Simulation summary

With RPBE on rescaled PBEsol geometries, we obtain for cleavage fracture on a (0001) plane decorated with Nb_Co substitutional defects in hexagonal Co in No. 194 (4.78 Nb atoms/nm² (1 per 4 primitive surface cells), charge-neutral supercell, cleaved between atomic layers 1.98 Å apart) (remark: the same calculation in PBEsol missed its lab check) a change in the relaxed work of separation per Nb atom (its segregation energy from the crystal to the new surface, negative if it embrittles) of -0.08 eV and a relative change in the relaxed work of separation (from the pure crystal's) of -1.6 %.